Computed values

According to DFT-r2SCAN, the F_O–Cu_Zn pair in ZnO (energetically preferred configuration in each charge state) (remark: not checked against measurements) has a lowest principal value of the defect elastic dipole, q = +1, Fermi energy at the valence-band maximum (expansion positive) of 2.5 eV, an intermediate principal value of the force dipole tensor (elastic dipole, positive for dilation of the crystal) in the +1 charge state, E_F at the valence band top of 6.3 eV and a highest principal component of the elastic dipole tensor, P_max (charge state +1, Fermi level at the valence band maximum, positive for expansion of the host) of 7.4 eV. At the LAK on r2SCAN geometries level, an O atom (neighbours Ga at 1.85 Å (which has 4 O), In at 2.12 Å (5 O), In at 2.15 Å (5 O); 3.6 Å from the defect) at an O vacancy (charge 0; the missing O was bonded to 3 In and 1 Ga; nearest metals Ga at 1.4 Å, In at 1.9 Å, In at 2.2 Å, In at 2.6 Å and Ga at 3.4 Å) in amorphous InGaZnO4 (a-InGaZnO4) (remark: such values missed their lab check; a learned potential made the glass) shows a C_Q (e²qQ/h) of ¹⁷O of 4.13 MHz and an asymmetry parameter of the nuclear quadrupole interaction of 0.45. At the DFT-HSE06 level, the C_i–B_C pair in 4H-SiC (4H polytype, charge 0, spin 1/2, on the quasi-cubic site of C, about Cs symmetry, nucleus: Si with 4 C at 1.91 to 1.94 Å, 2.49 Å from the atom with the most spin) (remark: this charge is never the stable one; the isotropic part lacks core polarization) shows a ²⁹Si principal hyperfine coupling constant (smallest in magnitude) of 4.37 MHz, a median-magnitude eigenvalue of A(²⁹Si) of 12.8 MHz and a largest-magnitude principal component of A(²⁹Si) of 12.9 MHz. At the scalar-relativistic r2SCAN level, an isolated neutral F–As atom pair (unrestricted formalism, lowest electronic state obtained) shows an expectation value of S² at a separation of 1 Å of 2.01, an expectation value of S² at a separation of 1.1 Å of 2.01, an expectation value of S² at a separation of 1.2 Å of 2.01, an expectation value of S² at a separation of 1.3 Å of 2.01, an expectation value of S² at a separation of 1.4 Å of 2.01 and an expectation value of S² at a separation of 1.5 Å of 2.01. At the r2SCAN ΔSCF on r2SCAN+rVV10 geometries level, a surface Hf atom (bonded to 6 O and H, and to C of the adsorbate; 1.8 Å below the adsorbate-free surface's top heavy atom) beside intact adsorbed AlMe2(OiPr) on HfO2(-111) (monoclinic, hydroxylated, 2.3 terminal OH nm⁻² + 2.3 bridging OH nm⁻²) (coverage = 0.76/nm2) (remark: its lab check passed, but had no case like this; its calibration, in a metal, may not carry over; less sure for a transition metal in a compound) shows a Hf 4f7/2 core-electron binding energy (CEBE) from the adsorbate-free substrate's vacuum level on a scale anchored to one measured line of 21.42 eV. According to r2SCAN+rVV10, polar Pca2₁ ZrO2 containing Ga on 6.25% of cation sites together with compensating O-site vacancies on 1.56% of O sites (ε_biax = -2%, (001) film, one Zr30Ga2O63 SQS, monodomain, axes: 1 long, 3 along P (P = 0 in fluorite)) (remark: functionals disagree widely) has a frozen-ion piezoelectric constant e33 of 0.63 C/m² and an internal-relaxation part of the piezoelectric stress coefficient e33 of -1.13 C/m². According to a mean-field microkinetic model on optB88-vdW//rev-vdW-DF2 (worse than guessing on published processes), thermal ALD of Al3Sc on Al/Sc-terminated Al3Sc(111) from Sc(MeCp)3, then Al(C2H5)3 (doses: 10 Pa for 2 s then 100 Pa for 10 s, with 5 s purges) (remark: this model missed its lab check; growth from the precursor alone may be false; the precursor already loosens a ligand as it lands; the model has no sink for the precursor's carbon, so any that stays limits growth; no growth of Al3Sc, with solid Al4C3 favoured; that may be false, as this functional puts deposition too far uphill; the co-reactant alone keeps depositing its own metal; not yet steady) has a net growth per cycle (GPC) of Al at 100 °C of 0.024 atoms/nm² and a net growth per cycle (GPC) of Sc at 100 °C of 0.00 atoms/nm². At the PBEsol (partly with r2SCAN force constants) + T-matrix and Boltzmann transport level, Zn_i in Si (q = +1, 1 unpaired spin, defect density 1e20 cm⁻³, without phonon-carrier scattering) (remark: the same calculation in r2SCAN missed its lab check on dopants that give free carriers; leaves out scattering by the defect's spin or reorientation) shows a LTC at 300 K with a 20 nm boundary MFP of 11.5 W m⁻¹ K⁻¹, a LTC at 300 K with a 100 nm boundary MFP of 20.8 W m⁻¹ K⁻¹ and a LTC at 300 K with a 1000 nm boundary MFP of 32.3 W m⁻¹ K⁻¹. According to scalar-relativistic CCSD(T), an isolated pair of neutral Mn and Os atoms (lowest electronic state found, relative to the separate atoms) (remark: not checked against measurements) has an interaction energy at a separation of 0.3 Å of 10441.3 eV and an interaction energy at a separation of 0.35 Å of 6932.9 eV. At the rev-vdW-DF2 on r2SCAN+rVV10 geometries level, the reaction Si-O + HF → Si-F + H-O of one molecule with one Si-O bond in low-density amorphous SiO2 (a single 1.63 Å bond, picked for its low product energy, between the attacked Si (bound to 4 O) and the leaving O (bound to 2 Si, bond angle 160°)) (remark: barely checked against measurements; the glass is a bond-switching model; probably about 0.2 eV too low, to judge by coupled cluster on molecules) shows a ΔE‡ (relative to the separated gas molecule and glass) of 0.57 eV and an activation energy relative to the molecule's lowest-energy state next to the bond of 0.96 eV. At the ωB97X-D3(BJ) level, the transition state for the gas-phase protolysis reaction TaF5 + HCOOH → Ta(HCOO)F4 + HF (singlet PES) shows a distance between the H and F atoms of the bond being made of 0.97 Å and a Mayer bond order of the developing hydrogen–fluorine bond of 0.83. At the HSE06 on r2SCAN geometries level, an O atom (bonded to 1 In, 1 Ga and 1 Zn; 3.11 Å from the defect) at an O vacancy holding one H (charge +1; as H on metal; the missing O was bonded to 3 In and 1 Zn; nearest metals In at 1.9 Å, In at 2.2 Å, In at 2.3 Å, Ga at 3.5 Å and Zn at 3.5 Å) in a-InGaZnO (In:Ga:Zn = 2:1:1) (remark: such values missed their lab check; a learned potential made the glass; includes a lasting rearrangement of the glass) shows a C_Q (e²qQ/h) of ¹⁷O of 5.35 MHz. According to RPBE, Ti_Al in Ni2Al3 [P-3m1, No. 164] (Al 2d site) (remark: not checked against measurements) has a defect formation energy relative to the lowest-energy Ti site at the Ni-rich limit where a native defect becomes spontaneous of 0.26 eV, a defect formation energy relative to the lowest-energy Ti site at the Al-rich limit where a native defect becomes spontaneous of 0.86 eV and a defect formation energy relative to the lowest-energy Ti site, with chemical potentials halfway between their extremes of 0.56 eV. According to r2SCAN+rVV10, polar orthorhombic (Pca21) Hf0.5Zr0.5O2 with Sn on 18.8% of the cation sites (stress-free, one quasi-random Hf13Zr13Sn6O64 cell, lowest unconstrained path found for polarization reversal in 32 formula units) (remark: not checked against measurements; the saddle is unconfirmed) has a barrier height for polarization switching of 26.9 meV per formula unit. According to LAK on r2SCAN geometries, a Ga atom (bonded to 4 O; 3.96 Å from the defect) at an O vacancy (charge 0; the missing O was bonded to 2 Ga and 2 Zn; nearest metals Zn at 1.6 Å, Ga at 1.6 Å, Zn at 2.2 Å, Ga at 2.3 Å and Ga at 3.2 Å) in amorphous Ga-Zn-O with Ga:Zn = 5:1 (remark: such values missed their lab check; a learned potential made the glass) has a C_Q (e²qQ/h) of ⁷¹Ga of 10.0 MHz. According to HSE06 on r2SCAN geometries, a hydroxyl's O at interstitial H (charge +1) in a-InGaZnO (In:Ga:Zn = 3:2:1) (remark: such values missed their lab check; a learned potential made the glass; some sites include a lasting rearrangement of the glass) has a site-averaged magnitude of C_Q for ¹⁷O (8 sites) of 5.85 MHz, a minimum magnitude of the ¹⁷O quadrupolar coupling constant C_Q over 8 sites of 4.94 MHz, a greatest magnitude of C_Q = e²qQ/h for ¹⁷O among 8 sites of 7.24 MHz and a 1σ scatter of absolute ¹⁷O C_Q values over 8 sites of 0.78 MHz.